| compound | symmetry | case | theory | remark | result |
|---|---|---|---|---|---|
| hexagonal titanium diboride (TiB2) | P6/mmm | Sc impurity, rich limits from the elemental reference phases or the onset of spontaneous vacancy formation, neglecting secondary compound phases | r2SCAN | this method missed its lab check; may not be converged with the cell's size; this route is in doubt | equilibrium activation energy for diffusion by the Ti vacancy mechanism, relative to its most stable site (Ti-rich limit) 11.35 eV; equilibrium activation energy for diffusion by the Ti vacancy mechanism, relative to its most stable site (B-rich limit) 7.99 eV |
| cubic titanium(IV) carbide (TiC) | Fm-3m | Ca impurity, rich limits from the elemental reference phases or the onset of spontaneous vacancy formation, neglecting secondary compound phases | r2SCAN | this method missed its lab check; this route is in doubt | equilibrium activation energy for diffusion by the Ti vacancy mechanism, relative to its most stable site (Ti-rich limit) 8.03 eV; equilibrium activation energy for diffusion by the Ti vacancy mechanism, relative to its most stable site (C-rich limit) 7.22 eV |
| cubic titanium(III) nitride (TiN) | Fm-3m | Y impurity, rich limits from the elemental reference phases or the onset of spontaneous vacancy formation, neglecting secondary compound phases | r2SCAN | this method missed its lab check | equilibrium activation energy for diffusion by the Ti vacancy mechanism, relative to its most stable site (Ti-rich limit) 5.76 eV; equilibrium activation energy for diffusion by the Ti vacancy mechanism, relative to its most stable site (N-rich limit) 3.55 eV |
| orthorhombic titanium monosilicide (TiSi) | Pnma | Os impurity, rich limits from the elemental reference phases or the onset of spontaneous vacancy formation, neglecting secondary compound phases | PBEsol on r2SCAN geometries | the same calculation in r2SCAN missed its lab check | equilibrium activation energy for diffusion by the Ti vacancy mechanism, relative to its most stable site (Ti-rich limit) 8.04 eV; equilibrium activation energy for diffusion by the Ti vacancy mechanism, relative to its most stable site (Si-rich limit) 4.53 eV |
| hexagonal pentatitanium trisilicide (Ti5Si3) | P63/mcm | In impurity, rich limits from the elemental reference phases or the onset of spontaneous vacancy formation, neglecting secondary compound phases | r2SCAN | this method missed its lab check; this route is in doubt | equilibrium activation energy for diffusion by the Ti vacancy mechanism, relative to its most stable site (Ti-rich limit) 7.16 eV; equilibrium activation energy for diffusion by the Ti vacancy mechanism, relative to its most stable site (Si-rich limit) 4.03 eV |